PW91 predicts that an atomically thin sheet of Te2 W1 (-0.75% in-plane biaxial strain) has a density of states N(E) averaged over approximately E$_F$ ± 0.2 eV of 0.175 states/eV per atom.
LDA predicts that Fe4 Ni1 (Fmmm) ((001)-plane biaxial strain: -0.5%) has a cell parameter a of 2.794 angstrom, a length of lattice vector b of 3.817 angstrom, a lattice parameter c of 19.31 angstrom, a volumetric mass density of 9.098 g/cc, an average nearest-neighbour interatomic distance of 2.365 angstrom and a smallest first-neighbour distance of nickel of 2.365 angstrom.